Calculated properties

Compound & Symmetry & System & Functional & Remark & Surface energy [J/m2] \\
\hline
InPd$_{2}$Ti(10-10) surface & P6$_{3}$/mmc & 3.8 Å slab & HSE & doubtful: it includes the strain energy of another functional's geometry & 1.75 \\
SnSrS$_{2}$(0 1 0) surface & P2$_{1}$/m & 4.1 Å slab & MACE-MPA-0 (machine-learned potential) & - & 0.38 \\